DFT results

When an ordered monolayer of the thiol C11H22S (R-SH → RS* + ½ H2, R = undec-10-enyl) on clean Cu(111) (surface density 3.64 molecules per nm², 1 in each cell) is calculated with r2SCAN+rVV10 on rev-vdW-DF2 geometries (remark: not checked against measurements), the surface work function prior to functionalisation is 4.95 eV.

When an ordered monolayer of the thiol C12H10S (R-SH → RS* + ½ H2, R = biphenyl-4-yl) on clean Au(111) (surface density 4.58 molecules per nm², 2 in each cell) is calculated with rev-vdW-DF2 (remark: not checked against measurements; without the herringbone reconstruction), the surface work function prior to functionalisation is 5.48 eV.

When an ordered monolayer of the thiol C12H23F3S (R-SH → RS* + ½ H2, R = 12,12,12-trifluorododecyl) on bare Mo(110) (4.09 molecules per nm², 2 per cell) is calculated with optB88-vdW on rev-vdW-DF2 geometries (remark: not checked against measurements; noisy by about 0.05 eV), the surface work function prior to functionalisation is 4.85 eV.

We ran optB88-vdW on rev-vdW-DF2 geometries on an ordered monolayer of the carboxylic acid C3H6O2 (R-COOH → RCOO* + ½ H2, R = ethyl) on clean W(110) (surface density 4.72 molecules per nm², 1 in each cell) (remark: not checked against measurements; noisy by about 0.05 eV) and found that its surface work function prior to functionalisation is 5.07 eV.

When an ordered monolayer of the carboxylic acid C5H10O2 (R-COOH → RCOO* + ½ H2, R = butyl) on clean Ta(110) (surface density 3.72 molecules per nm², 2 in each cell) is calculated with optB88-vdW on rev-vdW-DF2 geometries (remark: not checked against measurements; noisy by about 0.05 eV), the surface work function prior to functionalisation is 4.99 eV.

When an ordered monolayer of the thiol C6H5F9S (R-SH → RS* + ½ H2, R = 1H,1H,2H,2H-perfluorohexyl) on bare Ag(111) (2.32 molecules per nm², 1 per cell) is calculated with rev-vdW-DF2 (remark: not checked against measurements), the surface work function prior to functionalisation is 4.78 eV.

When an ordered monolayer of the alcohol C8H18O (R-OH → RO* + ½ H2, R = octyl) on clean Ru(0001) (surface density 4.54 molecules per nm², 2 in each cell) is calculated with optB88-vdW on rev-vdW-DF2 geometries (remark: not checked against measurements; noisy by about 0.05 eV), the surface work function prior to functionalisation is 5.32 eV.

When an ordered monolayer of the phosphonic acid C2H7O3P (R-PO(OH)2 → RPO3H* + ½ H2, R = ethyl) on clean TiN(100) (surface density 4.48 molecules per nm², 2 in each cell) is calculated with optB88-vdW on rev-vdW-DF2 geometries (remark: not checked against measurements; noisy by about 0.05 eV), the surface work function prior to functionalisation is 3.19 eV.